Calculated properties

Ga$_4$Rh$_2$Zr$_3$ (P-6, No. 174); PBEsol; density of states within about 0.2 eV of the Fermi level 0.372 states/eV per atom
SbNiF$_6$ (R-3, No. 148), at 3 GPa; r2SCAN; density of states within about 0.2 eV of the Fermi level 0.245 states/eV per atom; spin polarisation near the Fermi level -80.08 %; largest spin moment on one atom 1.660 μB
Sn$_3$Mg$_4$ (Immm, No. 71), at 1.5 GPa; HISS; density of states within about 0.2 eV of the Fermi level 0.296 states/eV per atom
Ni$_2$Cu$_3$ (P-3m1, No. 164); rSCAN; density of states within about 0.2 eV of the Fermi level 1.027 states/eV per atom